At the DFT-r2SCAN level, a (010)-oriented Bi₃NbO₇ surface (C222₁, #20) (top layer O (out of 4 O), then 2 Bi, 3 O (out of 4 O) and 2 O) shows an E − E_VBM of occupied surface states of 0.19 eV and a scalar surface stress ½ Tr f (positive if tensile) of 0.3 N/m.
According to DFT-r2SCAN, the (0001) face of silver fluoride (AgF) (P6₃/mmc, #194) (top layer a half-occupied layer of F, then Ag) has an E − E_VBM of occupied surface states of 0.17 eV and a scalar surface stress ½ Tr f (positive if tensile) of 0.0 N/m.
At the DFT-r2SCAN level, the (010) surface of PbAl2O4 (Ama2) (ending in half a plane of O over Pb) shows an E − E_VBM of occupied surface states of 0.77 eV and a scalar surface stress ½ Tr f (positive if tensile) of -0.3 N/m.
At the DFT-r2SCAN level, the (010) surface of LaP3O9 (C2221) (ending in 2 O over 2 P) shows an E − E_VBM of occupied surface states of 1.27 eV, an offset of the empty surface band minimum below the bulk CBM of 0.12 eV and a scalar surface stress ½ Tr f (positive if tensile) of 1.4 N/m.
According to r²SCAN+U, a (102̄)-oriented Co₂V₂O₅(SeO₃)₂ surface (P2₁/m, #11) (top layer 2 O (out of V₂O₂), then O, 2 V (out of V₂O₂), 4 O, Co₂O, Se, O, O₂Se, O₂Se, O, Se, Co₂O, 4 O and V₂O₂) has an E − E_VBM of occupied surface states of 0.48 eV and a scalar surface stress ½ Tr f (positive if tensile) of 0.4 N/m.
According to DFT-r2SCAN, the (011̄) face of lithium perrhenate (LiReO₄) (P1̄, #2) (top layer O, then 2 O) has an E − E_VBM of occupied surface states of 0.24 eV and a scalar surface stress ½ Tr f (positive if tensile) of 0.5 N/m.
At the DFT-r2SCAN level, the (11-20) surface of BaSnSi3O9 (P-6c2) (ending in half a plane of Si2O4 over O) shows an E − E_VBM of occupied surface states of 1.85 eV, an offset of the empty surface band minimum below the bulk CBM of 1.86 eV and a scalar surface stress ½ Tr f (positive if tensile) of 1.2 N/m.
According to r²SCAN+U, the (011̄2) face of barium nickel tantalate (Ba₃NiTa₂O₉) (P3̄m1, #164) (top layer a half-occupied layer of O, then Ba) has an E − E_VBM of occupied surface states of 0.11 eV, an offset of the empty surface band minimum below the bulk CBM of 0.45 eV and a scalar surface stress ½ Tr f (positive if tensile) of 0.9 N/m.
At the DFT-r2SCAN level, the (100) surface of matlockite-type BaClF (P4/nmm) (ending in half a plane of BaClF over BaClF) shows an E − E_VBM of occupied surface states of 0.24 eV, an offset of the empty surface band minimum below the bulk CBM of 0.35 eV and a scalar surface stress ½ Tr f (positive if tensile) of 0.2 N/m.
At the DFT-r2SCAN level, a (100)-oriented 6H-perovskite Ba₃CaSb₂O₉ surface (top layer a half-occupied layer of O, then a half-occupied layer of O and O) shows an E − E_VBM of occupied surface states of 0.54 eV, an offset of the empty surface band minimum below the bulk CBM of 0.45 eV and a scalar surface stress ½ Tr f (positive if tensile) of -0.6 N/m.
According to r²SCAN+U, a (0001)-oriented BiCoSeO₆ surface (P3̄1c, #163) (top layer a half-occupied layer of Bi, then 3 O) has an E − E_VBM of occupied surface states of 0.11 eV and a scalar surface stress ½ Tr f (positive if tensile) of -0.1 N/m.
At the r²SCAN+U level, the (010) face of calcium manganese pyrophosphate (CaMnP₂O₇) (P1̄, #2) (top layer 3 O, then Ca) shows an E − E_VBM of occupied surface states of 0.46 eV and a scalar surface stress ½ Tr f (positive if tensile) of 1.5 N/m.
At the r²SCAN+rVV10 level, a (021)-oriented Sc₂Te₅O₁₃ surface (P1̄, #2) (top layer 2 O, then Sc₂Te₃O₇) shows an E − E_VBM of occupied surface states of 0.25 eV and a scalar surface stress ½ Tr f (positive if tensile) of -0.6 N/m.
According to DFT-r2SCAN, a (110)-oriented Sr₂PdO₃ surface (Immm, #71) (top layer a half-occupied layer of O, then Sr₂PdO₂) has an E − E_VBM of occupied surface states of 0.16 eV, an offset of the empty surface band minimum below the bulk CBM of 0.28 eV and a scalar surface stress ½ Tr f (positive if tensile) of 0.2 N/m.
At the r²SCAN+rVV10 level, a (11̄1)-oriented C₃₀H₂₈CuN₈O₆S₂ surface (P1̄, #2) (top layer H (out of C₂H₂), then H (out of CH), O, a half-occupied layer of C₄H₆, H, C (out of CH), H, H₂N, C₂H (out of C₂H₂) and C) shows an E − E_VBM of occupied surface states of 0.31 eV and a scalar surface stress ½ Tr f (positive if tensile) of 0.1 N/m.
According to DFT-r2SCAN, the (110) surface of BaMg2Si2O7 (C2/c) (ending in half a plane of O over O) has an E − E_VBM of occupied surface states of 1.15 eV, an offset of the empty surface band minimum below the bulk CBM of 0.13 eV and a scalar surface stress ½ Tr f (positive if tensile) of 0.0 N/m.
At the DFT-r2SCAN level, a (112̄0)-oriented BaZn₃ScGaO₇ surface (P6₃mc, #186) (top layer a half-occupied layer of Zn₂O₄, then BaZnScGaO₃) shows an E − E_VBM of occupied surface states of 0.33 eV and a scalar surface stress ½ Tr f (positive if tensile) of -0.2 N/m.
At the DFT-r2SCAN level, the (110) surface of MgZn2F6 (P42/mnm) (ending in 3 F over Mg2Zn4F6) shows an E − E_VBM of occupied surface states of 0.67 eV and a scalar surface stress ½ Tr f (positive if tensile) of 0.5 N/m.
At the DFT-r2SCAN level, a (111̄)-oriented Ba₂Pd(PO₄)₂ surface (C2/m, #12) (top layer O, then P, O, O, O and Ba) shows an E − E_VBM of occupied surface states of 0.64 eV and a scalar surface stress ½ Tr f (positive if tensile) of 0.2 N/m.
According to DFT-r2SCAN, the (100) surface of BaPdF5 (C2/c) (ending in F over F and BaPdF) has an E − E_VBM of occupied surface states of 0.39 eV and a scalar surface stress ½ Tr f (positive if tensile) of 1.1 N/m.
According to r²SCAN+U+rVV10, a (105)-oriented Ca₃Fe₂O₅Cl₂ surface (I4/mmm, #139) (top layer a half-occupied layer of Ca, then O) has an E − E_VBM of occupied surface states of 0.39 eV, an offset of the empty surface band minimum below the bulk CBM of 0.43 eV and a scalar surface stress ½ Tr f (positive if tensile) of 1.5 N/m.
According to r²SCAN+U+rVV10, a (001)-oriented C₄H₂₀MnN₄O₁₈V₆ surface (P1̄, #2) (top layer O (out of V₂OH), then V, a half-occupied layer of O, O, OH, OH₂, CH, V₂H (out of V₂OH) and CNH) has an E − E_VBM of occupied surface states of 0.34 eV and a scalar surface stress ½ Tr f (positive if tensile) of 0.3 N/m.
At the DFT-r2SCAN level, the (10-2) surface of Sr2RhF7 (P21/c) (ending in F over 2 F, F and F) shows an E − E_VBM of occupied surface states of 0.42 eV and a scalar surface stress ½ Tr f (positive if tensile) of 0.8 N/m.
According to DFT-r2SCAN, the (101) face of bismuth octaborate (Bi₂B₈O₁₅) (P1̄, #2) (top layer B, then a half-occupied layer of O, a half-occupied layer of B, a half-occupied layer of O, O and O) has an E − E_VBM of occupied surface states of 0.51 eV, an offset of the empty surface band minimum below the bulk CBM of 0.15 eV and a scalar surface stress ½ Tr f (positive if tensile) of -0.2 N/m.